Calculated properties

* sapphire (Al2O3), point defect P_O, 1 of 24 replaced: MACE-MPA-0 (machine-learned potential) ΔE_sub 10.62 eV
* wurtzite BP, point defect Ga_B, 1 of 18 replaced: PET-OMat-S+D3(BJ) (machine-learned potential) ΔE_sub 1.93 eV
* orthorhombic SiS2, point defect Al_Si, 1 of 16 replaced: PBE+D3(BJ) ΔE_sub 0.35 eV
* Hf1 O8 Si2 Zr1 (I-4), point defect F_O (site 1 of 2), 1 of 16 replaced: GGA-PBE ΔE_sub 2.09 eV
* Ge2 Mg1 O5 (Pc), point defect N_O (site 2 of 10), 1 of 20 replaced: SevenNet-0 (machine-learned potential) ΔE_sub 4.47 eV
* Ag1 Sb1 Se1 Te1 (P3m1), point defect Cl_Se, (0001)-oriented, in-plane biaxial strain of -2%, 1 of 9 sites doped: GGA-PBE (remark: doubtful) ΔE_sub -0.32 eV
* Al2 As1 Sb1 (R3m), point defect Se_Sb, 1 of 7 replaced: PET-OMAD-S (machine-learned potential) ΔE_sub -1.16 eV
* Ge3 Si1 (R3m), point defect Al_Ge (next to 4 Ge), 1 of 21 replaced: GGA-PBEsol (remark: doubtful: it includes the strain energy of another functional's geometry) ΔE_sub 0.48 eV